First-principles data

With r2SCAN meta-GGA, we obtain for Ni₅VZn₂ (I4/mmm, no. 139) an imaginary part of the dielectric constant due to interband transitions at 3 eV of 13 and an imaginary part of the dielectric constant due to interband transitions at 5 eV of 6.2.
With r2SCAN meta-GGA, we obtain for CaGaOY₂ (P4/mmm, no. 123) an imaginary part of the dielectric constant due to interband transitions at 0.5 eV of 1.3, an imaginary part of the dielectric constant due to interband transitions at 0.75 eV of 0.80, an imaginary part of the dielectric constant due to interband transitions at 1 eV of 8.4, an imaginary part of the dielectric constant due to interband transitions at 1.25 eV of 24, an imaginary part of the dielectric constant due to interband transitions at 1.5 eV of 25 and an imaginary part of the dielectric constant due to interband transitions at 2 eV of 21.